Simulation summary

Formula & Space group & Method & Spin-orbit-induced spin splitting in the valence band [meV] & Linear spin-splitting coefficient for holes [eV Å] & Spin splitting ΔCB [meV] & CB spin-splitting coefficient α [eV Å] \\
\hline
BaCaPuO6 & P-31c & r2SCAN with spin–orbit coupling & 0.00 & 0.00 & 0.00 & 0.00 \\
Ag2Pb3Br8 & C2/m & r2SCAN with spin–orbit coupling & 0.00 & 0.00 & 0.00 & 0.00 \\